{"formula": "clean amorphous Al2O3 surface", "case": "C atom (bonded to H and 2 C; C-C 1.39 Å) of intact adsorbed pyridine, surface coverage 0.90 nm⁻²", "xc": "PBEsol ΔSCF on r²SCAN+rVV10 geometries", "remark": "one small patch, and a learned potential made the glass; a bond of the surface opens; less sure, as electrons probably drifted into a level that the hole pulls down", "C 1s core-level binding energy (CLBE, from the surface's pre-adsorption vacuum level, aligned to one measured peak) [eV]": 292.33}
{"formula": "amorphous Ga-Zn oxide (Ga:Zn = 2:1)", "case": "O atom (bonded to 2 Ga and 1 Zn; 3.49 Å from the defect) at interstitial H (charge -1; as H on metal; nearest metals Ga at 1.6 Å, Ga at 2.5 Å, Zn at 2.6 Å, Ga at 2.9 Å and Ga at 3.1 Å)", "xc": "DFT-r2SCAN", "remark": "not checked against measurements; a learned potential made the glass; usually not the lowest form at this charge; without the cell's charged background, about 0.2 eV higher per unit of positive charge; with the core hole its sign may differ", "initial-state O 1s core-level binding energy shift relative to the O average in the defect-free film [eV]": -0.33, "defect-induced initial-state shift in the O 1s binding energy of the same atom [eV]": -0.04}
{"formula": "amorphous mixed oxide of indium, gallium and zinc in the atomic proportions 1:4:1", "case": "O atom (bonded to 1 In, 1 Ga and 1 Zn at 1.83 to 2.08 Å), pristine structure from quench run 8", "xc": "r²SCAN with semicore states", "remark": "such values missed their lab check; a learned potential made the glass", "¹⁷O quadrupole coupling C_Q (eQV_zz/h) [MHz]": 5.65}
{"formula": "Mn on the Co sublattice at the coincidence-site interface of B20 CoSi(001) and O-terminated α-quartz SiO2(0001)", "case": "areal solute density 1/1.54 nm⁻², commensurate 8:7 surface cells, θ = 0°, ε(SiO2) = 2.9%, 1.8%", "xc": "DFT-r2SCAN", "remark": "not checked against measurements; an idealized interface, with no sites tried inside the SiO2; the partner has distorted; r2SCAN probably overstates its magnetism; the host has moments that may be an artifact; the interface was relaxed in a higher electronic state", "solute segregation energy to the energetically preferred site from a substitutional site in bulk CoSi (negative if bound) [eV]": -1.13}